Computed values

AlCl₃ adsorbed on IrAl(110) exposing both Al and Ir atoms was studied in rev-vdW-DF2, where its shortest adsorbate-to-substrate Al–Ir bond distance equals 2.44 angstrom, its shortest bond between an Al atom of the adsorbate and an Al atom of the surface equals 3.00 angstrom, its shortest adsorbate-to-substrate Cl–Ir bond distance equals 2.55 angstrom, its shortest adsorbate-to-substrate Cl–Al bond distance equals 2.46 angstrom and its maximum Al-Cl bond length within the adsorbate equals 2.32 angstrom.
Al(NMe2)3 adsorbed on bare Ir(111) (molecular adsorption, coverage 0.98 nm⁻²) was studied in rev-vdW-DF2, where its shortest Al(adsorbate)-Ir(surface) bond length equals 2.51 angstrom.